Calculated properties

Compound, Symmetry, System, Theory, Density of states within about 0.4 eV of the Fermi level [states/eV per atom]
LaRu₂Ga₂, I4/mmm, "Pd at the Ru position (Pd_Ru), substituted fraction x = 1/10", HSE06 hybrid DFT, 0.349